Calculated properties

With transition-state theory on r2SCAN+rVV10, we obtain for one NH3 molecule in SiO<sub>2</sub> (amorphous, low density) (at the bottleneck of one simulation cell, within a ring of 9 Si and 9 O, centered 2.26 Å from the nearest atom of the unperturbed glass, shortest contact H···O 2.16 Å) (remark: not checked against measurements; the glass is a bond-switching model; a lower path may be missing; uncertain by an order of magnitude or more; a real film may be far more permeable) a log₁₀[P/(mol m⁻¹ s⁻¹ Pa⁻¹)] (that cell, dilute gas, 200 °C) of -18.0, a log₁₀[P/(mol m⁻¹ s⁻¹ Pa⁻¹)] (that cell, dilute gas, 400 °C) of -17.0 and a log₁₀[P/(mol m⁻¹ s⁻¹ Pa⁻¹)] (that cell, dilute gas, 900 °C) of -15.9.